DFT results

1. hexagonal Y (space group P63/mmc, no. 194), cleavage fracture on (10-11) planes, fracture between adjacent planes of atoms initially 2.32 Å apart: RPBE on rescaled r2SCAN geometries (remark: not checked against measurements) relaxed cleavage energy (sum over both faces, 1×1 cell) 1.81 J m⁻², sum of the unrelaxed surface energies of the two cleavage faces (γ1 + γ2) 1.875 J m⁻², σ_max of the rigid traction–separation curve (estimated at the r²SCAN peak position) 7.80 GPa
2. trigonal HfS2 (space group P-3m1, no. 164), cleavage fracture on (0001) planes, 1T, cut between planes spaced 3.00 Å apart, S on both fracture faces: r2SCAN+rVV10 (remark: not checked against measurements) relaxed cleavage energy (sum over both faces, 1×1 cell) 0.314 J m⁻², sum of the unrelaxed surface energies of the two cleavage faces (γ1 + γ2) 0.314 J m⁻², theoretical cohesive strength for rigid-block separation 1.52 GPa, opening displacement at peak traction 0.6 Å
3. hexagonal HfB2 (space group P6/mmm, no. 191), cleavage fracture on (0001) planes, AlB2-type lattice, fracture surfaces ending in B and Hf respectively, their top layers 1.74 Å apart in the bulk: RPBE on rescaled r2SCAN geometries (remark: not checked against measurements; may be of another magnetic state) relaxed cleavage energy (sum over both faces, 1×1 cell) 7.29 J m⁻², sum of the unrelaxed surface energies of the two cleavage faces (γ1 + γ2) 7.46 J m⁻², σ_max of the rigid traction–separation curve (estimated at the r²SCAN peak position) 47.0 GPa
4. CuZn (space group Pm-3m), cleavage on the (111) plane, cut between atomic planes 0.84 Å apart, with Zn outermost on one side and Cu on the other: RPBE on rescaled r2SCAN geometries (remark: not checked against measurements; may depend on the slab's thickness) relaxed cleavage energy (sum over both faces, 1×1 cell) 2.32 J m⁻²